According to r2SCAN, an In atom (bonded to 6 O; 2.64 Å from the defect) at an O vacancy holding two H (charge +2; as one H on metal and a hydroxyl; the missing O was bonded to 2 In, 1 Ga and 1 Zn; nearest metals Ga at 1.7 Å, Zn at 2.0 Å, In at 2.6 Å, In at 2.9 Å and Ga at 3.1 Å) in InGaZnO4 (amorphous, low density, 5.53 g/cm³) (remark: not checked against measurements; a learned potential made the glass; without the cell's charged background, about 0.2 eV higher per unit of positive charge; with the core hole its sign may differ) has an initial-state In 1s binding energy relative to the average for indium in the defect-free film of 0.26 eV and an In 1s binding energy shift without final-state effects, relative to the same atom in the absence of the defect of 0.12 eV. According to r2SCAN, an In atom (bonded to 6 O; 3.25 Å from the defect) at an O vacancy holding two H (charge +2; as one H on metal and a hydroxyl; the missing O was bonded to 3 In; nearest metals In at 1.8 Å, In at 2.2 Å, In at 2.3 Å, In at 3.7 Å and In at 3.7 Å) in amorphous In-Ga oxide (In:Ga = 3:1) (remark: not checked against measurements; a learned potential made the glass; without the cell's charged background, about 0.2 eV higher per unit of positive charge; with the core hole its sign may differ) has an initial-state In 1s binding energy relative to the average for indium in the defect-free film of -0.08 eV and an In 1s binding energy shift without final-state effects, relative to the same atom in the absence of the defect of 0.02 eV. According to r2SCAN, an In atom (bonded to 5 O; to 6 O without the defect; 4.00 Å from the defect) at interstitial H (charge -1; as H on metal; nearest metals Zn at 1.6 Å, Zn at 1.8 Å, Zn at 2.3 Å, Zn at 3.1 Å and In at 3.3 Å) in amorphous indium-zinc oxide (1:2 In:Zn) (remark: not checked against measurements; a learned potential made the glass; usually not the lowest form at this charge; includes a lasting rearrangement of the glass; without the cell's charged background, about 0.2 eV higher per unit of positive charge; with the core hole its sign may differ) has an initial-state In 1s binding energy relative to the average for indium in the defect-free film of -0.08 eV and an In 1s binding energy shift without final-state effects, relative to the same atom in the absence of the defect of -0.17 eV. At the r2SCAN level, an In atom (bonded to 5 O; 3.18 Å from the defect) at interstitial H (charge +1; as a hydroxyl; nearest metals In at 2.6 Å, In at 2.8 Å, In at 2.9 Å, In at 3.2 Å and In at 3.3 Å) in In2O3 (amorphous) (remark: not checked against measurements; a learned potential made the glass; without the cell's charged background, about 0.2 eV higher per unit of positive charge; with the core hole its sign may differ) shows an initial-state In 1s binding energy relative to the average for indium in the defect-free film of -0.04 eV and an In 1s binding energy shift without final-state effects, relative to the same atom in the absence of the defect of 0.03 eV. According to r2SCAN, an In atom (bonded to 5 O; to 6 O without the defect; 2.34 Å from the defect) at an O vacancy (charge 0; the missing O was bonded to 4 In; nearest metals In at 1.8 Å, In at 2.2 Å, In at 2.3 Å, In at 2.5 Å and In at 3.7 Å) in amorphous In-Ga-Zn-O (In:Ga:Zn = 5:1:3) (remark: not checked against measurements; a learned potential made the glass; with the core hole its sign may differ) has an initial-state In 1s binding energy relative to the average for indium in the defect-free film of 0.07 eV and an In 1s binding energy shift without final-state effects, relative to the same atom in the absence of the defect of 0.28 eV. According to r2SCAN, an In atom (bonded to 6 O; 2.71 Å from the defect) at interstitial H (charge -1; as a hydroxyl; nearest metals Ga at 2.3 Å, In at 2.5 Å, In at 2.7 Å, In at 2.7 Å and In at 2.9 Å) in amorphous indium-gallium oxide (1:1 In:Ga) (remark: not checked against measurements; a learned potential made the glass; metals trap two of the electrons, and in HSE06 such forms are almost never as stable as charge +1; without the cell's charged background, about 0.2 eV higher per unit of positive charge; with the core hole its sign may differ) has an initial-state In 1s binding energy relative to the average for indium in the defect-free film of -0.38 eV and an In 1s binding energy shift without final-state effects, relative to the same atom in the absence of the defect of 0.05 eV. According to r2SCAN, an In atom (bonded to 5 O; 2.75 Å from the defect) at interstitial H (charge -1; as a hydroxyl; nearest metals Zn at 2.5 Å, In at 2.7 Å, In at 2.7 Å, In at 2.9 Å and Ga at 3.1 Å) in amorphous In-Ga-Zn oxide (In:Ga:Zn = 4:2:3) (remark: not checked against measurements; a learned potential made the glass; it may ionize in a larger cell; metals trap two of the electrons, and in HSE06 such forms are almost never as stable as charge +1; without the cell's charged background, about 0.2 eV higher per unit of positive charge; with the core hole its sign may differ) has an initial-state In 1s binding energy relative to the average for indium in the defect-free film of 0.06 eV and an In 1s binding energy shift without final-state effects, relative to the same atom in the absence of the defect of 0.16 eV.